DFT results

At the r2SCAN molecular dynamics level, one impact of a neutral 35 eV Ar atom on a-SiO2 with an areal Si-CH3 density of 4.1 per nm² (θi = 0°, impact parameters 0.98 Å to H (1.2 Å above the top) and 1.54 Å to H (1.4 Å above the top), T = 0 K, depth zero at the host's topmost atom and positive inward) (remark: the total energy wasn't well conserved; one trajectory, not a mean; a learned potential made the glass) shows an E_kin of the projectile at 1 fs of 35.00 eV, an E_kin of the projectile at 6 fs of 34.75 eV, an E_kin of the projectile at 11 fs of 33.24 eV, an E_kin of the projectile at 16.1 fs of 29.08 eV, an E_kin of the projectile at 22.5 fs of 22.93 eV and an E_kin of the projectile at 29 fs of 17.97 eV.
At the r2SCAN molecular dynamics level, one impact of a neutral 75 eV Ar atom on Si(100)-(2×1), with one F on each dimer atom (incident along the normal, on a line that passes 1.31 Å from Si 2.5 Å below the top and 0.63 Å from Si 3.9 Å below the top, slab at 0 K, depths below the host's highest atom, negative above it) (remark: one trajectory, not a mean) shows an E_kin of the projectile at 0.7 fs of 75.02 eV, an E_kin of the projectile at 4.1 fs of 74.94 eV, an E_kin of the projectile at 7.5 fs of 74.53 eV, an E_kin of the projectile at 11 fs of 73.68 eV, an E_kin of the projectile at 14.4 fs of 73.23 eV and an E_kin of the projectile at 17.9 fs of 73.37 eV.